{"compound": "orthorhombic PtLi2O2", "space_group": "Immm", "system": "temperature: 300", "method": "HSE06", "lattice thermal conductivity along c at 300 K by the Boltzmann equation in HSE06 [W/(m K)]": 9.69}